First-principles data

Formula, Symmetry, Case, Method, Elastic strain energy [meV/atom], Uniaxial normal stress (compression negative) [GPa]
TaNO, "C2/m, no. 12", -3% [001] uniaxial strain, WC, 10.38, -7.917